Calculated properties

Formula & Symmetry & System & Functional & Remark & Surface energy σ [J/m2] \\
\hline
WPd3Cu2(110) surface & P4/mmm & 3.9-Å-thick slab & GAM & doubtful: it includes the strain energy of another functional's geometry & 1.74 \\
Ti2PdCu2Zn2(10-11) surface & R-3m & 3.6-Å-thick slab & DFT-PBEsol & - & 1.90 \\
LiAgC2(11-20) surface & P-6m2 & 3.8-Å-thick slab & DFT-HSE06 & - & 0.20 \\
BeCd2SeTe2(010) surface & Imm2 & 4.3-Å-thick slab & DFT-HSE06 & - & 0.22 \\
NiNbP2(10-10) surface & P63/mmc & 11.6-Å-thick slab & vdW-DF2 & doubtful: it includes the strain energy of another functional's geometry & 1.47 \\
BaSrPtSi(11-20) surface & R3m & 10.7-Å-thick slab & PET-MAD-S 1.6 (machine-learned potential) & - & 0.62 \\
MnFe3Co2(010) surface & Cmmm & 6.0-Å-thick slab & DFT-PBEsol & - & 2.77 \\
antifluorite Mg2C(110) surface & - & 11.5-Å-thick slab & DFT-PBEsol & - & 1.44 \\
Zr2PtPdGa2(11-20) surface & P-6m2 & 8.9-Å-thick slab & DFT-HSE06 & doubtful: it includes the strain energy of another functional's geometry & 1.92 \\
NbAu & P4/mmm & (110) surface, 8.0 Å film & DFT-PBEsol & - & 2.06 \\
ZrFeNiSi2(100) surface & I-4m2 & 5.6-Å-thick slab & DFT-PBEsol & - & 2.70 \\
ScRu2P2(100) surface & I4/mmm & 4.0-Å-thick slab & DFT-HSE06 & doubtful: it includes the strain energy of another functional's geometry & 2.12 \\
LaFeCN(100) surface & P4/nmm & 9.0-Å-thick slab & r2SCAN+rVV10 & - & 2.09 \\
Pt2AuSn4 & R-3m & (10-11) surface, 11.3 Å film & DFT-r2SCAN & - & 0.67 \\
TaNbCo(110) surface & Fmmm & 8.5-Å-thick slab & MACE-MPA-0 (machine-learned potential) & - & 2.47 \\
BaAgSi & P213 & (001) surface, 6.8 Å film & DFT-PBEsol & - & 0.82 \\